Task: estimate the r2SCAN meta-GGA result for an In atom (with a share of the trapped electrons; neighbours O at 2.11, 2.12, 2.26 and 2.41 Å; nearest metal Ga at 2.64 Å; 4.52 Å from the defect) at interstitial H (charge -1; as a hydroxyl; nearest metals Ga at 2.4 Å, Zn at 2.6 Å, In at 2.8 Å, Ga at 3.1 Å and Zn at 3.3 Å) in non-crystalline InGaZnO₄ (remark: such values missed their lab check, which had only other elements; a learned potential made the glass; metals trap two of the electrons, and in HSE06 such forms are almost never as stable as charge +1; includes a lasting rearrangement of the glass).
Answer: quadrupole coupling constant C_Q of ¹¹⁵In -299 MHz and electric-field-gradient (EFG) asymmetry η 0.68